rVV10 gives ScInS3 [P21/m] (+1.5% uniaxial strain along [010]) an energy relative to the unstrained cell of 1.289 meV/atom and a uniaxial stress, positive in tension of 1.094 GPa.